Calculated properties

Compound; Space group; Case; Method; Remark; Result
tetragonal C1 N5 Zr6; P4/mmm, tetragonal; -; TM; -; DOS within ~0.4 eV of E_F 0.299 states/eV per atom
orthorhombic C1 N2 Ta2 Ti1; Ama2, orthorhombic; -; HISS+SOC; -; DOS within ~0.4 eV of E_F 0.239 states/eV per atom
tetragonal Fe1 Ir3; P4/mmm, tetragonal; -; PBEsol+SOC; -; "DOS within ~0.4 eV of E_F 1.093 states/eV per atom; highest spin moment of any atom 2.244 μB; maximum absolute local orbital moment 0.104 μB"
Mn2Pd3Cu; P4/mmm; -; hybrid DFT (HSE06); doubtful: it relaxed to a cell whose proportions differ from the given one's by over 8%; "DOS within ~0.4 eV of E_F 0.216 states/eV per atom; highest spin moment of any atom 4.499 μB"
trigonal In1 Mg2 Y3; P-3m1, trigonal; -; r2SCAN+D3(BJ)-ATM; -; DOS within ~0.4 eV of E_F 0.768 states/eV per atom
orthorhombic V1 Zn3; Fmmm, orthorhombic; -; WC; -; "DOS within ~0.4 eV of E_F 0.724 states/eV per atom; spin polarization P close to the Fermi level 57.07 %; highest spin moment of any atom 1.925 μB"
tetragonal Co1 Ir10 Ni1; I4/mmm, tetragonal; -; HISS; doubtful: the cell isn't fully relaxed; "DOS within ~0.4 eV of E_F 0.565 states/eV per atom; spin polarization P close to the Fermi level 1.54 %; highest spin moment of any atom 2.374 μB; formation energy referenced to the P4/mmm phases of Ir5Ni and Ir5Co -22.84 meV/atom"
La2Ag4Zn3In; Amm2; -; hybrid DFT (HSE06); -; DOS within ~0.4 eV of E_F 0.520 states/eV per atom
tetragonal Co1 Ti1; P4/mmm, tetragonal; on the lattice of CoMn; DFT (PBEsol); doubtful; DOS within ~0.4 eV of E_F 1.213 states/eV per atom
trigonal Cu9 Li2 Pd1; P-3m1, trigonal; -; DFT (PBEsol); -; "DOS within ~0.4 eV of E_F 0.315 states/eV per atom; Hill shear modulus 45.40 GPa; Hill Young's modulus E_H 122.1 GPa; highest zone-center phonon frequency of the computed cell 434.1 cm⁻¹; formation energy referenced to the Pm-3m phases of PdCu3 and LiCu3 -5.940 meV/atom; ν (Hill average) 0.345"
CsCl-type RhIn; Pm-3m, cubic; -; DFT (LDA); -; DOS within ~0.4 eV of E_F 0.502 states/eV per atom
cubic Pd3 V1; Pm-3m, cubic; -; DFT (r2SCAN); doubtful; DOS within ~0.4 eV of E_F 0.959 states/eV per atom
tetragonal Ge1 S4 Sb4 Si3; I-42m, tetragonal; -; rVV10; -; DOS within ~0.4 eV of E_F 0.449 states/eV per atom
trigonal Al1 Mo2; P-3m1, trigonal; -; GAM; -; "DOS within ~0.4 eV of E_F 0.545 states/eV per atom; highest zone-center phonon frequency of the computed cell 388.6 cm⁻¹"
hexagonal C1 Fe1 N2; P-6m2, hexagonal; -; AM05; -; "DOS within ~0.4 eV of E_F 0.487 states/eV per atom; highest spin moment of any atom 3.281 μB"
orthorhombic Co1 Cs1 S2; Immm, orthorhombic; -; BEEF-vdW; -; "DOS within ~0.4 eV of E_F 0.944 states/eV per atom; spin polarization P close to the Fermi level -8.14 %; highest spin moment of any atom 1.752 μB"